{"compound": "rutile niobium dioxide", "method": "LDA", "density of states within about 0.2 eV of the Fermi level [states/eV per atom]": 0.519}
{"compound": "YAlO3 (yttrium orthoaluminate)", "space_group": "R3m", "method": "MACE-MPA-0+D3(BJ) (machine-learned potential)", "remark": "without LO-TO splitting", "top optical phonon [cm-1]": 737}
{"compound": "HfSi2N4", "space_group": "Pm", "method": "GFN1-xTB (tight binding)", "theoretical smallest direct gap [eV]": 1.696}
{"compound": "SrAl2TiO6", "space_group": "R32", "system": "at 5 GPa", "method": "r2SCAN", "volume [Å³/atom]": 9.8}